Calculated properties

Calculations on Bi4 Cs1 K2 Rb1 Sr4 (I4mm) with PBEsol0 yield a computed E$_{gap}$ of 1.65 eV.

Calculations on the (110) Cu1 Hf2 Pd1 surface (P4/mmm) (6.9 Å thick film) with r2SCAN+SOC yield a computed E$_{gap}$ of 0.00 eV.

Calculations on the (110) cubic dicalcium stannide surface (Fm$\bar{3}$m) (10.6 Å thick film) with DFT (r2SCAN) yield a computed E$_{gap}$ of 0.81 eV. Experiment gives bulk Ca2Sn (PbCl2 type, Pnma) a band gap of 0.9 eV.

With HISS, we obtain for the (0001) Rh3 Ta1 surface (P6$_3$/mmc) (4.4 Å thick film) a computed E$_{gap}$ of 0.00 eV.

With rMGGAC, we obtain for SrMg2Rh2 (P4/mbm) a computed E$_{gap}$ of 0.00 eV.

With HISS, we obtain for the (010) Ag2 Al3 Cu7 surface (Imm2) (11.1 Å thick film) a computed E$_{gap}$ of 0.00 eV.

Calculations on AgCl (P42/mnm) with rVV10 yield a computed E$_{gap}$ of 0.87 eV. As measured, AgCl (Fm-3m) has a band gap of 3.2 eV (indirect).

Calculations on Cl6 Cu2 Sn1 (R$\bar{3}$) with HSE06+D3 yield a computed E$_{gap}$ of 2.32 eV.

With HSE06+D3, we obtain for an ultrathin sheet of S1 Te1 W1 (R3m) (thickness of 4 layers) a computed E$_{gap}$ of 0.92 eV.

Calculations on Co2 Mo4 Nb5 Ti1 (I4mm) with hybrid DFT (HSE06) yield a computed E$_{gap}$ of 0.00 eV.

With DFT (r2SCAN), we obtain for the (100) Ir1 La4 Ru1 surface (Cmmm) (14.1 Å thick film) a computed E$_{gap}$ of 0.00 eV.

Calculations on N3 W1 Y1 (C2/c) with HSEsol yield a computed E$_{gap}$ of 3.30 eV.

With DFT (PBEsol), we obtain for the (010) surface of Sr2PdO4 (Pbam) (9.8 Å film) a computed E$_{gap}$ of 0.67 eV.

Calculations on the (0001) Cu3 Ga3 Rh1 surface (P6$_3$/m) (4.1 Å thick film) with DFT (r2SCAN) yield a computed E$_{gap}$ of 0.00 eV.

With DFT (PBEsol), we obtain for a (110) film of Pt3Cu (about 10 Å thick ({100} on the underlying cubic axes), with Pd for the outermost Pt) a computed E$_{gap}$ of 0.00 eV.

Calculations on the (11$\bar{2}$0) C1 Ta1 Ti1 Zn1 surface (R3m) (7.7 Å thick film) with hybrid DFT (HSE06) yield a computed E$_{gap}$ of 0.00 eV.

With DFT (r2SCAN), we obtain for LuAlTa2O8 (P2) a computed E$_{gap}$ of 4.14 eV.

With DFT (r2SCAN), we obtain for Mg2Sc2Ir4B (I4/mmm) a computed E$_{gap}$ of 0.00 eV.

With HISS, we obtain for an ultrathin sheet of Al1 Cr1 Se3 (P2$_1$/m) (thickness 1 layer) a computed E$_{gap}$ of 1.99 eV.

Calculations on Hg2 Se1 Te2 Zn1 (C2) with hybrid DFT (HSE06) yield a computed E$_{gap}$ of 1.95 eV.

With hybrid DFT (HSE06), we obtain for the (001) Pb1 Te2 surface (Pnnm) (4.7 Å thick film) a computed E$_{gap}$ of 1.60 eV.

Calculations on Ag3 Nb2 Pd5 Pt2 (Cm) with HSEsol yield a computed E$_{gap}$ of 0.00 eV.

With DFT (LDA), we obtain for a film, in (11$\bar{2}$0) orientation, of Ge1 Hg1 S1 (approx. thickness 9 Å, Sn instead of the outermost Ge) a computed E$_{gap}$ of 0.49 eV.

Calculations on Mg2 S7 Se2 Te1 Zn8 (Pm) with DFT (PBEsol) yield a computed E$_{gap}$ of 0.92 eV.

With hybrid DFT (HSE06), we obtain for the (100) Pt1 Ta5 surface (Cmmm) (10.0 Å thick film) a computed E$_{gap}$ of 0.00 eV.

With hybrid DFT (HSE06), we obtain for the (001) Au1 Bi1 Te1 surface (P2$_1$3) (10.3 Å thick film) a computed E$_{gap}$ of 0.36 eV.

With hybrid DFT (HSE06), we obtain for the (100) In8 Sn3 surface (C2/m) (10.2 Å thick film) a computed E$_{gap}$ of 0.00 eV.

With revTPSS, we obtain for Bi3 In4 La1 O12 (Pm) a computed E$_{gap}$ of 2.86 eV.

Calculations on the (001) Bi1 Sc5 Se4 surface (Immm) (9.7 Å thick film) with HSEsol yield a computed E$_{gap}$ of 0.00 eV.

Calculations on the (110) Al1 Ir1 Ru1 Ti1 surface (F$\bar{4}$3m) (6.4 Å thick film) with TASK yield a computed E$_{gap}$ of 0.00 eV.

With hybrid DFT (HSE06), we obtain for the (100) Ta1 W5 surface (C2/m) (4.8 Å thick film) a computed E$_{gap}$ of 0.00 eV.

Calculations on the (010) Cd1 Mg1 S1 Se1 surface (Pm) (14.6 Å thick film) with HSE12 yield a computed E$_{gap}$ of 3.23 eV.